Si(100)-(2×1) with coadsorbed OH and H (one pair per dimer, all OH along one edge of the dimer row), band of the rock of CH3 bonded to C (mixed with the N-C stretch of CH2 bonded to C and N; the 2nd highest in wavenumber of 3 such; 3 modes per cell) at the reacting site after the step O-H* + Hf(NEtMe)4 → O-Hf(NEtMe)3* + HNEtMe, lateral cell size 1.2 nm² | PBEsol (remark: the product may have lower forms) | harmonic wavenumber (intensity-weighted mean): 881 cm-1
a-SiO2 (4.1 OH/nm²), band of the bend of CH bonded to two C (mixed with the C-C stretch of CH bonded to two C; the 2nd highest in wavenumber of 6 such; one mode per cell) at the reacting site after the step O-H* + SiPh(OMe)3 → O-SiPh(OMe)2* + MeOH, lateral cell size 1.5 nm² | rev-vdW-DF2 (remark: such values missed their lab check in r2SCAN+rVV10; one small patch, and a learned potential made the glass; the product may have lower forms) | harmonic wavenumber: 1421 cm-1